Simulation summary

## RhPtMnHf in F-43m, no. 216
DFT (PBEsol) results
lowest optical phonon frequency at Γ (imaginary shown as negative): 102.4 cm-1

## Ga2Al2Sb3As in P3m1, no. 156
DFT (PBEsol) results
lowest optical phonon frequency at Γ (imaginary shown as negative): 37.54 cm-1
reflectivity at 589 nm: 42.96 %
refractive index at 589 nm: 4.656
k at 589 nm: 0.812
refractive index at 193 nm: 0.824
k at 193 nm: 2.317

## In3Pd2Hf3 in P-62m, no. 189
PET-MAD-S 1.6 (machine-learned potential) results
lowest optical phonon frequency at Γ (imaginary shown as negative): 78.38 cm-1

## Mn4CoPd15 in P4/mmm
MACE-MPA-0 (machine-learned potential) results
lowest optical phonon frequency at Γ (imaginary shown as negative): 45.76 cm-1

## Au3Ti in Pm-3m, no. 221
HISS results
lowest optical phonon frequency at Γ (imaginary shown as negative): 77.42 cm-1

## K2PbCl4 in C2/m
DFT (PBEsol) results
lowest optical phonon frequency at Γ (imaginary shown as negative): 49.66 cm-1
ε_∞ (isotropic average): 3.118
isotropically averaged refractive index n(λ → ∞): 1.766

## rorisite (CaFCl) in P4/nmm, no. 129
HSE06 hybrid DFT results
lowest optical phonon frequency at Γ (imaginary shown as negative): 131.8 cm-1

## MoZr2Si2 in P4/mbm, no. 127
DFT (PBEsol) results
lowest optical phonon frequency at Γ (imaginary shown as negative): 89.93 cm-1
reflectivity at 589 nm: 54.61 %
refractive index at 589 nm: 3.794
k at 589 nm: 3.233
refractive index at 193 nm: 2.344
k at 193 nm: 2.475

## Pd7Sb in Fm-3m
PET-OMat-S (machine-learned potential) results
lowest optical phonon frequency at Γ (imaginary shown as negative): 34.02 cm-1

## ordered Ga0.2Al0.8N in I-4, no. 82, +1% uniaxial strain along [110]
DFT (PBEsol) results
lowest optical phonon frequency at Γ (imaginary shown as negative): 245.2 cm-1
ε_∞ (isotropic average): 4.851
isotropically averaged refractive index n(λ → ∞): 2.203

## PbN3I in P21/m, no. 11
PET-OMAD-S (machine-learned potential) results
lowest optical phonon frequency at Γ (imaginary shown as negative): 16.72 cm-1

## FeRuZrGe in F-43m, no. 216
DFT (PBEsol) results
lowest optical phonon frequency at Γ (imaginary shown as negative): 190.9 cm-1
strong-absorption onset (α = 10 μm⁻¹): 0.730 eV
reflectivity at 589 nm: 54.30 %
refractive index at 589 nm: 4.713
k at 589 nm: 2.935
refractive index at 193 nm: 1.796

## HfLa2CaO6 in R-3, no. 148
MACE-MPA-0 (machine-learned potential) results
lowest optical phonon frequency at Γ (imaginary shown as negative): 89.87 cm-1

## C6H2F4O2 in P21/c, no. 14, +3% biaxial strain in the (010) plane
rVV10 results
lowest optical phonon frequency at Γ (imaginary shown as negative): 46.20 cm-1

## Mn2HfSb2 in I4/mmm, no. 139
DFT (PBEsol) results
lowest optical phonon frequency at Γ (imaginary shown as negative): 68.34 cm-1

## HfSi6C3Ge4 in R3m, no. 160
PET-MAD-S 1.6 (machine-learned potential) results
lowest optical phonon frequency at Γ (imaginary shown as negative): 23.93 cm-1

## Ni3Pd2CoFe6 in P4mm, no. 99
PET-OMat-S (machine-learned potential) results
lowest optical phonon frequency at Γ (imaginary shown as negative): 52.12 cm-1

## V2Al in I4/mmm
SOGGA results
lowest optical phonon frequency at Γ (imaginary shown as negative): 275.9 cm-1

## C2H3AuClN in P21/m, no. 11, at 2 GPa
r2SCAN+D3(BJ) results
lowest optical phonon frequency at Γ (imaginary shown as negative): 28.98 cm-1

## C4H10N2S4 in P21/c, no. 14, at 2 GPa
r2SCAN+D3(BJ) results
lowest optical phonon frequency at Γ (imaginary shown as negative): 44.77 cm-1

## HfTaW2Ge2 in P4mm
PET-OMAD-S (machine-learned potential) results
lowest optical phonon frequency at Γ (imaginary shown as negative): 69.97 cm-1

## Zn2Ga2O5 in P-3m1, no. 164
rev-vdW-DF2 results
lowest optical phonon frequency at Γ (imaginary shown as negative): 45.71 cm-1

## Ni7LaO12 in Im-3, no. 204
CHGNet 0.3.0 (machine-learned potential) results
lowest optical phonon frequency at Γ (imaginary shown as negative): 75.58 cm-1

## Sn2Sc2O7 in C2/m, no. 12
DFT (PBEsol) results
lowest optical phonon frequency at Γ (imaginary shown as negative): -85.03 cm-1